Computed values

Within r2SCAN shifted to the HSE06 gap, Li2VTeO6 (Pnn2) is found to have a long-wavelength index of refraction of 2.05, a high-frequency dielectric constant of 4.22, a n at 589 nm of 2.15, a Δn(λ → ∞) of 0.151, an optical anisotropy Δn (589 nm) of 0.170 and an optical absorption edge at 1 μm⁻¹ (direct transitions only) of 2.61 eV.
Within r2SCAN shifted to the HSE06 gap, EuGd<sub>2</sub>O<sub>4</sub> (Fd-3m) is found to have a long-wavelength index of refraction of 2.06, a high-frequency dielectric constant of 4.25, a n at 589 nm of 2.27, an optical absorption edge at 1 μm⁻¹ (direct transitions only) of 2.25 eV, a calculated onset energy in excess of the band gap E<sub>g</sub> of 0.17 eV and an optical absorption edge at 10 μm⁻¹ (direct transitions only) of 2.64 eV.
Tl<sub>2</sub>U<sub>2</sub>HfSe<sub>6</sub> (C2/m) was studied in r2SCAN+rVV10 shifted to the HSE06 gap, where its long-wavelength index of refraction equals 3.60, its high-frequency dielectric constant equals 12.9, its n at 589 nm equals 2.29, its Δn(λ → ∞) equals 1.294, its optical anisotropy Δn (589 nm) equals 0.976 and its optical absorption edge at 1 μm⁻¹ (direct transitions only) equals 0.83 eV.
Ca<sub>2</sub>MgSbAs (Cmc2<sub>1</sub>) was studied in r2SCAN+rVV10 shifted to the HSE06 gap, where its long-wavelength index of refraction equals 2.91, its high-frequency dielectric constant equals 8.46, its n at 589 nm equals 3.52, its Δn(λ → ∞) equals 0.034, its optical anisotropy Δn (589 nm) equals 0.239 and its optical absorption edge at 1 μm⁻¹ (direct transitions only) equals 1.80 eV.